DFT results

- tetragonal Li2Ni2C (P4/mmm): DFT-r2SCAN G 51 GPa, modulus of elasticity 132 GPa
- monoclinic Ca2Zr3O8 (C2/m): harmonic phonons in HSE06 (as a correction to r2SCAN's) average vibrational frequency calculated with the HSE06 hybrid functional 346 cm-1, ZPE (HSE06) 64.3 meV/atom, wavenumber of the softest cell-doubling phonon with the HSE06 hybrid functional (negative when imaginary) 58 cm-1, highest phonon wavenumber from the HSE06 hybrid functional 695 cm-1, 1D u_rms (Zr, 0 K, HSE06) 0.0343 Å, average Zr force constant calculated with the HSE06 hybrid functional 389 N/m
- monoclinic KSbP2Se6 (P2_1): rev-vdW-DF2 formation energy from the elements -0.35 eV atom⁻¹
- tetragonal Hf3Ir (I-42m): r2SCAN+rVV10 compression modulus 146 GPa
- hexagonal Hf2Ge (P6_3/mmc): r2SCAN+rVV10 compression modulus 136 GPa
- zinc rhodium oxide spinel: DFT-r2SCAN phonon thermal conductivity κph in the direction where it is highest, from the Boltzmann equation with r2SCAN at room temperature 52.38 W m-1 K-1
- tetragonal Sc3Bi2Te (I4/mmm), (110) surface plane: DFT-r2SCAN E_surf 0.46 J/m^2
- tetragonal FeCo5Ga2 (P4/mmm): DFT-r2SCAN G 97 GPa, modulus of elasticity 248 GPa